{"compound": "SnRh6W", "space_group": "P4/mmm", "system": "neutral V_{W}, 32-atom supercell, referenced to the pure elements", "method": "rev-vdW-DF2", "remark": "doubtful: it includes the strain energy of another functional's geometry", "formation enthalpy [eV]": 3.89}
{"compound": "In2PSb", "space_group": "P-1", "system": "neutral P_{In} (next to 1 P and 4 Sb), 36-atom supercell, referenced to the pure elements", "method": "DFT-PBEsol", "formation enthalpy [eV]": 0.40}
{"compound": "Ba2AuZn3", "space_group": "Fmmm", "system": "neutral Au vacancy, 36-atom cell, from the pure elements", "method": "DFT (r2SCAN)", "formation enthalpy [eV]": 1.78}
{"compound": "Ba3Ti2PbO9", "space_group": "Amm2", "system": "neutral Ti vacancy, 30-atom cell, from the pure elements", "method": "hybrid DFT (HSE06)", "remark": "doubtful: it includes the strain energy of another functional's geometry", "formation enthalpy [eV]": 16.81}
{"compound": "In7P5Sb2", "space_group": "P1", "system": "neutral P_{Sb} (site 1 of 2), 28-atom supercell, referenced to the pure elements", "method": "DFT-PBEsol", "formation enthalpy [eV]": -0.31}
{"compound": "InGaAl2S6", "space_group": "C2/c", "system": "neutral In vacancy, 40-atom cell, from the pure elements", "method": "DFT (LDA)", "remark": "doubtful: it includes the strain energy of another functional's geometry", "formation enthalpy [eV]": 4.20}
{"compound": "In3GaAl4P8", "space_group": "P3m1", "system": "neutral P vacancy (site 3 of 8), 48-atom cell, from the pure elements", "method": "DFT-PBEsol", "remark": "doubtful", "formation enthalpy [eV]": 2.34}
{"compound": "Hf2ZrRhAu2Al3", "space_group": "Amm2", "system": "neutral H interstitial, 36-atom cell, from the pure elements", "method": "vdW-DF3-opt2", "remark": "doubtful: it includes the strain energy of another functional's geometry", "formation enthalpy [eV]": 0.04}